amorphous HfO2 film surface with an areal OH density of 6.7/nm², reaction O-H* + Hf(MeCp)2Me(OMe) → O-Hf(MeCp)2(OMe)* + CH4 (Hf(MeCp)2Me(OMe) = methoxo(methyl)bis(methylcyclopentadienyl)hafnium) at a full inhibitor layer of acetic acid (bound by AcOH + OH* → C2H3O2* + H2O; 6.7 per nm²), less one molecule per cell,, 1.19 nm² cell
functional: ωB97M-V//r2SCAN+rVV10
remark: not checked against measurements; a lower path may exist; a spectator ligand has slipped on or left its metal; a surface atom is drawn up, over an unknown barrier; an unconfirmed saddle; one patch of a glass that a learned potential made
apparent barrier (transition state vs. separated reactants): 1.02 eV
activation energy Ea referenced to the adsorbed state: 1.90 eV
ETS(inhibited) − ETS(uninhibited), each at its best site: 1.51 eV